Calculated properties

Within DFT-r2SCAN, the AuNb₃(001) surface (P4/mmm) (remark: on the Nb side of (001), next to Nb) is found to have a H₂O dissociated-state energy with the fragments next to each other (r2SCAN meta-GGA) of -2.39 eV.
Within DFT-r2SCAN, the (0001) surface of Zr16N17 (R-3m) (remark: on (0001), O next to Zr, H to N) is found to have a H₂O dissociated-state energy with the fragments next to each other (r2SCAN meta-GGA) of -1.34 eV.
the Ti₂₄Au₉N₁₆(001) surface (Cm) was studied in DFT-r2SCAN (remark: on the Au2Ti side of (001), next to Ti), where its H₂O dissociated-state energy with the fragments next to each other (r2SCAN meta-GGA) equals -1.35 eV.
the AuWTa₂(001) surface (P4/mmm) was studied in DFT-r2SCAN (remark: on the Ta side of (001), O next to Ta, H to Ta and W), where its H₂O dissociated-state energy with the fragments next to each other (r2SCAN meta-GGA) equals -2.37 eV.
the TiGeSi(010) surface (Cmcm) was studied in DFT-r2SCAN (remark: on (010), next to Ge and Ti), where its H₂O dissociated-state energy with the fragments next to each other (r2SCAN meta-GGA) equals -0.09 eV.
Within DFT-r2SCAN, the Hf₄N₅(0001) surface (R-3m) (remark: on (0001), O next to Hf, H to N) is found to have a H₂O dissociated-state energy with the fragments next to each other (r2SCAN meta-GGA) of -1.48 eV.
Within DFT-r2SCAN, the Cr₃O₅(110) surface (Cmcm) (remark: on (110), O next to Cr, H to O) is found to have a H₂O dissociated-state energy with the fragments next to each other (r2SCAN meta-GGA) of -0.97 eV.
Within DFT-r2SCAN, the (0001) surface of Zr2PbN (P63/mmc) (remark: on the Zr side of (0001), next to Zr) is found to have a H₂O dissociated-state energy with the fragments next to each other (r2SCAN meta-GGA) of -3.69 eV.
the AuRuTa₂(001) surface (P4/mmm) was studied in DFT-r2SCAN (remark: on the Ta side of (001), next to Ta), where its H₂O dissociated-state energy with the fragments next to each other (r2SCAN meta-GGA) equals -3.31 eV.
Within DFT-r2SCAN, the NiLaSrO₄(010) surface (Cmcm) (remark: on (010), O next to La, H to O) is found to have a H₂O dissociated-state energy with the fragments next to each other (r2SCAN meta-GGA) of -1.42 eV.
Within DFT-r2SCAN, the Sn₃Pt₁₀Co₂Ca(114) surface (P4/mmm) (remark: on (114), O next to Ca and Pt, H to Pt) is found to have a H₂O dissociated-state energy with the fragments next to each other (r2SCAN meta-GGA) of -1.17 eV.
Within DFT-r2SCAN, the MnN(010) surface (Cm) (remark: on (010), O next to Mn, H to N) is found to have a H₂O dissociated-state energy with the fragments next to each other (r2SCAN meta-GGA) of -0.21 eV.